DFT-PBE gives rhombohedral K6NbAsSe8 [R3, #146] a V/N of 33 Å3/atom.

DFT-PBE gives hexagonal CuMgS2 [P-6m2, #187] a magnetization M of 0.1 Bohr magnetons per atom.

MACE-MPA-0 (machine-learned potential) predicts that TlGaOSe [Pmm2] has a V/N of 23 Å3/atom.

DFT (LDA) gives hexagonal GaBNP [P-6m2, #187] (biaxially strained by +0.5% in the (0001) plane) a harmonic average of the effective mass of holes over crystal directions of 0.214 m_0, an E(ε) − E(0) of 1.170 meV atom⁻¹ and a mean in-plane stress σ∥ (positive = tensile) of 2.921 GPa.

DFT-PBE predicts that hexagonal PdCo2RuGe2 [P-6m2, #187] (pressure: 20 GPa) (remark: doubtful) has a density of states within about 0.2 eV of the Fermi energy of 0.789 states/eV per atom and a largest on-site spin moment of 0.002 μ_B.

DFT-PBE gives orthorhombic TiCoCu2 [Pmmm, #47] (under uniaxial strain of +0.75% in the [100] direction) a density of states within about 0.2 eV of the Fermi energy of 0.636 states/eV per atom, an average vF of 3.104 10⁵ m/s, a spin polarization around the Fermi energy of -19.94 %, a largest on-site spin moment of 0.602 μ_B, an E(ε) − E(0) of 0.368 meV atom⁻¹ and an applied uniaxial stress (σ > 0 for tension) of 1.090 GPa.

DFT-PBE gives chalcopyrite AGS (+2% equibiaxial strain in (001), other strain components zero) a harmonic average of the effective mass of holes over crystal directions of 0.389 m_0 and a mean in-plane stress σ∥ (positive = tensile) of 2.408 GPa.

DFT-HSE06 gives Y2InN3 [P-3m1] a calculated direct gap Eg,dir of 3.095 eV.